DFT results

NbP2 [C2/m], (001)-plane biaxial strain: +3%
functional: HSE03
energy relative to the unstrained cell: 28.59 meV/atom
mean in-plane stress, positive in tension: 8.650 GPa

Cd6LaSc [P4/mmm]
functional: PET-OMAD-S (machine-learned potential)
elastic constant C44: 27.05 GPa
Poisson's ratio (Hill average): 0.356
longitudinal speed of sound in a polycrystal: 3.223 km/s
transverse speed of sound in a polycrystal: 1.522 km/s
elastic Debye temperature: 180.7 K

NiC2N2SeS [Cm], spins up-up-down
functional: rev-vdW-DF2
calculated band gap: 0.36 eV

C7H3F2N [P21/m]
functional: HSEsol
calculated band gap: 4.33 eV

Ga5Al3Se5S3 [P3m1], -0.75% uniaxial strain along [1-100]
functional: r²SCAN+D3(BJ)
volume: 23.3 Å³/atom

SbP5 [Cm]
functional: M11-L
density of states within about 0.2 eV of the Fermi level: 0.029 states/eV per atom

Cd3Sn2Se2Te3 [C2/m], -1.5% biaxial strain in the (001) plane
functional: PBEsol
volume: 26.2 Å³/atom

C8H8BrNSe2 [P21]
functional: r²SCAN+D3(BJ)
remark: doubtful
hole mass (harmonic mean over directions): 4.541 m_e

Mn2Sn [P-62m], non-spin-polarized
functional: vdW-DF-cx
remark: doubtful: it includes the strain energy of another functional's geometry
energy relative to the ferromagnetic start: 341.9 meV per Mn atom

FeCoNi3 [R3m]
functional: MEAM (force field)
shear modulus (Hill average): 81.41 GPa
Young's modulus (Hill average): 214.7 GPa
elastic constant C11: 327.4 GPa
elastic constant C12: 139.1 GPa
elastic constant C13: 127.0 GPa
elastic constant C33: 331.9 GPa

Pt9AuSn2 [P4/mmm]
functional: PET-OMat-S (machine-learned potential)
lowest optical phonon at the zone centre (negative if imaginary): 39.67 cm⁻¹

UCd2O5 [C2/c], (001)-plane biaxial strain: +3%
functional: r²SCAN
remark: without LO-TO splitting
top optical phonon: 705 cm-1

Fe2SiGe [P21]
functional: v2-sregTM
net moment: 0.51 μB/atom
experiment: FeSi0.5Ge0.5 (alloy, cubic FeSi type, P213): saturation moment per atom 0.1 μB (polycrystal, 5 K, spontaneous moment, SQUID magnetometry)

C2H6Hg [P21/c], at 2 GPa
functional: rev-vdW-DF2
hole mass (harmonic mean over directions): 1.602 m_e

In4PbGe3Te4 [Pm], (001)-plane biaxial strain: +0.75%
functional: rVV10
volume: 34.8 Å³/atom

Ni3Cu2Ga [Cmmm], +3% [001] uniaxial strain
functional: PBEsol
density of states within about 0.2 eV of the Fermi level: 0.594 states/eV per atom
energy relative to the unstrained cell: 2.250 meV/atom
uniaxial stress, positive in tension: 2.208 GPa